First-principles data

| Crystal | Space group | Theory | 3d-projected local density of states at the Fermi level per eV per manganese atom | 5d-projected local density of states at the Fermi level per eV per platinum atom | 3p-projected local density of states at the Fermi level per eV per aluminum atom |
|---|---|---|---|---|---|
| tetragonal MnPt12Al3 | P4/mmm, no. 123 | DFT-r2SCAN | 0.32 | 0.81 | 0.095 |